{"compound": "HfZrGa6", "space_group": "P4/mmm", "method": "WC", "density of states within about 0.4 eV of the Fermi level [states/eV per atom]": 0.402}
{"compound": "silver copper tin telluride Ag₂CuSnTe₄", "space_group": "I4̄2m, no. 121", "system": "Sn_Cu⁰ defect, 32-atom cell, from the pure elements", "method": "BEEF-vdW", "remark": "doubtful: it includes the strain energy of another functional's geometry", "defect formation energy [eV]": 0.53}
{"compound": "potassium mercury sulfide KHgS", "space_group": "C2/m, no. 12", "system": "(001)-oriented surface, 21.3 Å film", "method": "DFT (PBEsol)", "surface energy [J/m2]": 0.17}
{"compound": "intermetallic Cr₂Mn(101̄0) slab", "space_group": "P3̄m1, no. 164", "system": "10.2 Å film", "method": "r2SCAN meta-GGA", "density of states within about 0.2 eV of the Fermi level [states/eV per atom]": 1.181}